First-principles data

According to DFT (PBEsol), Ge4PdPt7Si4 in #8 (remark: doubtful: it includes the strain energy of another functional's geometry) has a mixing enthalpy with respect to Cm Pd2GeSi and Cm Pt2GeSi of -10.10 meV/atom.